First-principles data

perovskite lanthanum lutetium oxide
functional: DFT-r2SCAN
density: 8.21 g/cm³
energy above competing phases: -12 meV/atom
cohesive energy: 7.14 eV/atom

As2STe2(0001) slab (space group R-3m)
functional: r2SCAN+rVV10
ionization energy: 5.02 eV

Mg2AgAl (space group Fm-3m)
functional: DFT-r2SCAN
density: 4.11 g/cm³
energy above competing phases: 92 meV/atom
cohesive energy: 2.52 eV/atom
states at Fermi level: 0.30 per eV per atom

O5SrV2 (space group Pmmn)
functional: r2SCAN+U with the gap of HSE06, with independent particles
film's extinction coefficient k at 365 nm: 0.05
film's refractive index n at 365 nm: 2.19

PdSiSe (space group Pca21)
functional: DFT-HSE06
calculated least direct gap: 0.88 eV
calculated band gap with spin-orbit coupling: 0.37 eV

Bi2Zn (space group P41212)
functional: DFT-HSE06
calculated least direct gap: 0.54 eV

S2Sb (space group P21/c)
functional: r2SCAN+rVV10
net magnetic moment: 0.00 μB/atom

Ca2I2O4SiSn (space group P-1)
functional: DFT-HSE06
calculated band gap: 4.20 eV

Lu2Mo2O7 (space group I41/a)
functional: r2SCAN+U
net magnetic moment: 0.36 μB/atom

Au2PdSe6Si2 (space group Pbam), temperature: 900, bands: hse06, carriers: holes, doping: 19
functional: perturbation theory (r2SCAN)
electronic permittivity, as AMSET was given it: 7.0

Ni3Pd5 (space group P4/mmm)
functional: r2SCAN, from the optical spectrum
plasma energy of the free electrons: 6.37 eV

AlAsGe8(11-23) slab (space group R3m)
functional: r2SCAN+rVV10
remark: may be polar
surface energy: 1.27 J/m2